| Compound | Symmetry | System | Theory | Remark | Result |
|---|---|---|---|---|---|
| Al3 Ge2 Sc2 | C2/m, #12 | - | BEEF-vdW | - | average DOS within approximately ±0.4 eV of the Fermi level 0.327 states/eV per atom |
| Au1 Ni3 Sb4 Sr2 | C222, #21 | - | r2SCAN | - | average DOS within approximately ±0.4 eV of the Fermi level 0.484 states/eV per atom |
| alpha-FeSi2 | - | Ni_{Si}, 1 of 16 replaced | vdW-DF3-opt2 | - | average DOS within approximately ±0.4 eV of the Fermi level 0.394 states/eV per atom |
| Cu4 Hf1 Zn1 | F-43m, #216 | Zr_{Hf}, 1 of 4 replaced | r2SCAN | - | average DOS within approximately ±0.4 eV of the Fermi level 0.281 states/eV per atom |
| padmaite (PdBiSe) | - | Sn_{Pd}, 1 of 8 replaced | PBEsol | - | average DOS within approximately ±0.4 eV of the Fermi level 0.358 states/eV per atom |
| C1 N7 Zr8 | P4/mmm, #123 | Va_{N}^{×} (site 4 of 4), 32-atom supercell | PBEsol | - | average DOS within approximately ±0.4 eV of the Fermi level 0.328 states/eV per atom |
| Al4 Ta1 Ti1 | Cmcm, #63 | - | HSE06 | - | average DOS within approximately ±0.4 eV of the Fermi level 0.330 states/eV per atom |
| MoAl4 | Cm | Bi dopant on an Al site (site 1 of 7), doped with 4.17% bismuth | optPBE-vdW | - | average DOS within approximately ±0.4 eV of the Fermi level 0.221 states/eV per atom |
| Al3 Ga1 Mg2 Pd10 | Amm2, #38 | - | r2SCAN | - | average DOS within approximately ±0.4 eV of the Fermi level 0.333 states/eV per atom; ΔH_mix relative to MgPd5Al2 (I4/mmm) and MgPd5Ga2 (I4/mmm) 0.015 meV/atom |
| Pt2 Sn3 | P63/mmc, #194 | Al_{Sn} (10-fold site), 16.7% Al-doped | r²SCAN+rVV10 | - | average DOS within approximately ±0.4 eV of the Fermi level 0.279 states/eV per atom |
| Mg5 Pd1 | P31m, #157 | Ni_{Pd}, 1 of 12 replaced | r2SCAN | - | average DOS within approximately ±0.4 eV of the Fermi level 0.371 states/eV per atom |
| Ba3 Hf1 O9 Sc2 | P-3m1, #164 | Hf_{Sc}^{×}, 30-atom supercell | r2SCAN | - | average DOS within approximately ±0.4 eV of the Fermi level 0.705 states/eV per atom |
| Al1 Fe3 N4 | R3m, #160 | Va_{Al}^{×}, 32-atom supercell | LAK | doubtful | average DOS within approximately ±0.4 eV of the Fermi level 0.447 states/eV per atom; spin polarization around the Fermi energy -7.92 %; total spin magnetic moment of the cell 16.6 Bohr magnetons; largest single-site spin moment (m_max) 3.310 Bohr magnetons |
| Mg3Y3AuCu2 | P31m | - | PBEsol | - | average DOS within approximately ±0.4 eV of the Fermi level 0.856 states/eV per atom |
| Au7 Pd3 | C2/m, #12 | Va_{Pd}^{×} (next to 10 Au and 2 Pd), 30-atom supercell | PBEsol | - | average DOS within approximately ±0.4 eV of the Fermi level 0.395 states/eV per atom |
| Ge3 Sn1 | R-3m, #166 | Al_{Sn}, 1 of 8 replaced | LAK | - | average DOS within approximately ±0.4 eV of the Fermi level 0.128 states/eV per atom |
| Ba10Bi4O3 | I4/mmm | In substituting for Bi (9-fold site), 1 in 8 | r²SCAN+SOC | - | average DOS within approximately ±0.4 eV of the Fermi level 0.389 states/eV per atom |
| Ag1 Al2 Ni1 | P4/mmm, #123 | Ni_{Ag}^{×}, 32-atom supercell | PBEsol | - | average DOS within approximately ±0.4 eV of the Fermi level 0.306 states/eV per atom |
| Fe2 La1 | Fd-3m, #227 | O_{i}^{×}, 24-atom supercell | PBEsol | - | average DOS within approximately ±0.4 eV of the Fermi level 1.088 states/eV per atom; spin polarization around the Fermi energy -43.49 %; largest single-site spin moment (m_max) 1.905 Bohr magnetons |
| Co1 Ge1 Hf1 | P4/nmm, #129 | - | SCAN | - | average DOS within approximately ±0.4 eV of the Fermi level 0.587 states/eV per atom |
| In1 Pd2 Th2 | P4/mbm, #127 | - | PBEsol | - | average DOS within approximately ±0.4 eV of the Fermi level 0.706 states/eV per atom |
| C5 Mo4 Ta2 | P1, #1 | - | SOGGA | - | average DOS within approximately ±0.4 eV of the Fermi level 0.446 states/eV per atom |
| Sc1 Zn4 Zr5 | P4/mmm, #123 | - | GAM | - | average DOS within approximately ±0.4 eV of the Fermi level 0.797 states/eV per atom |
| Ni2Cu4Al9 | P-3m1 | neutral Cu vacancy (next to 8 Al and 3 Cu), 45-atom cell | LDA | - | average DOS within approximately ±0.4 eV of the Fermi level 0.230 states/eV per atom |
| Y2Pt3PdGa2 | P3m1 | neutral Pt vacancy (next to 3 Ga, 4 Pt and 4 Y), 32-atom cell | LDA | - | average DOS within approximately ±0.4 eV of the Fermi level 0.501 states/eV per atom |
| Al6 Ga4 Hf1 Ti1 | I-42m, #121 | - | r2SCAN | - | average DOS within approximately ±0.4 eV of the Fermi level 0.382 states/eV per atom |
| LaRhAgGa2 | Cmme | - | AM05 | - | average DOS within approximately ±0.4 eV of the Fermi level 0.553 states/eV per atom |
| N6 Ta1 Ti2 Zr3 | C2/m, #12 | - | PBEsol | - | average DOS within approximately ±0.4 eV of the Fermi level 0.391 states/eV per atom; Hill-averaged shear modulus GH 172.2 GPa; modulus of elasticity (Hill average) 430.9 GPa; Poisson's ratio (Hill) 0.251; longitudinal acoustic velocity (polycrystalline average) 7.958 km/s; polycrystalline shear wave velocity 4.588 km/s |
| Ag1 Zr5 | P4/mmm, #123 | - | LDA | - | average DOS within approximately ±0.4 eV of the Fermi level 1.114 states/eV per atom |
| NaIrPb2O6 | R3 | - | optB86b-vdW | - | average DOS within approximately ±0.4 eV of the Fermi level 0.395 states/eV per atom |
| Mo2Ru3Ni3 | P-6m2 | - | r²SCAN+rVV10+SOC | - | average DOS within approximately ±0.4 eV of the Fermi level 0.789 states/eV per atom |
| Hf4 Se10 Ta1 | P-1, #2 | La_{Hf} (site 1 of 2), 1 of 8 replaced | HSEsol | - | average DOS within approximately ±0.4 eV of the Fermi level 0.178 states/eV per atom |